Computed values

Compound & Symmetry & Functional & ε_elec from r2SCAN & lab value \\
\hline
TiBe₂La₂O₇ & C2/c & DFT-r2SCAN & 4.64 & - \\
BeSiO₃ & I4̄2d & DFT-r2SCAN & 2.60 & - \\
CsLaS2 & R-3m & DFT-r2SCAN & 4.44 & - \\
GaSeBr & P2₁/c & DFT-r2SCAN & 4.82 & - \\
LiCaH3 & R-3c & DFT-r2SCAN & 4.46 & - \\
ScAgTe₂ & P3̄m1 & DFT-r2SCAN & 14.08 & - \\
Rb₂SrO₄He & I4̄2d & DFT-r2SCAN & 2.60 & - \\
Rb2AgAlC6 & Pmm2 & DFT-r2SCAN & 3.11 & - \\
cubic perovskite cesium germanium chloride & - & DFT-r2SCAN & 5.88 & - \\
NaF₆B & P1̄ & DFT-r2SCAN & 1.74 & - \\
Ca3Y2Te6 & R-3m & DFT-r2SCAN & 6.84 & - \\
Na2LiPO4 & Pmn21 & DFT-r2SCAN & 2.25 & - \\
lithium hydroxide & Ama2 & DFT-r2SCAN & 2.32 & - \\
kononovite (NaMgSO₄F) & - & DFT-r2SCAN & 2.26 & - \\
Cs2TlAsCl6 & Fm-3m & DFT-r2SCAN & 4.55 & - \\
Al₂MgSe₄ & R3̄m & DFT-r2SCAN & 5.12 & - \\
CaSr₂AsN & Imma & DFT-r2SCAN & 7.47 & - \\
magnesium cobalt hydride & I4mm & DFT-r2SCAN & 6.87 & - \\
lithium thioindate & Pna2₁ & DFT-r2SCAN & 4.59 & - \\
elpasolite LaNaCs₂F₆ & - & DFT-r2SCAN & 2.24 & - \\
AuMgLiC₄ & C2 & DFT-r2SCAN & 3.85 & - \\
La₂BrCl₂ & C2/m & DFT-r2SCAN & 8.37 & - \\
LiF & P63/mmc & DFT-r2SCAN & 1.86 & LiF (Fm-3m): electronic permittivity 1.9 (from n squared) \\
MoHg₂Se₂ & P3m1 & DFT-r2SCAN & 23.29 & - \\
K2Zn3SiAs4 & C222 & DFT-r2SCAN & 8.29 & - \\
cotunnite-type calcium chloride & - & DFT-r2SCAN & 3.24 & - \\
Sn₂SbSe₂I₃ & Cmc2₁ & DFT-r2SCAN & 9.20 & - \\
CaCu2S2 & I41/amd & DFT-r2SCAN & 6.34 & - \\
thallium hexafluoroaluminate & I4/mmm & DFT-r2SCAN & 3.14 & - \\
Rb2CuAuBr6 & C2/m & DFT-r2SCAN & 7.23 & - \\
Cu₄RbBr₅ & F4̄3m & DFT-r2SCAN & 4.03 & - \\
lanthanum metaphosphate & C222₁ & DFT-r2SCAN & 2.65 & - \\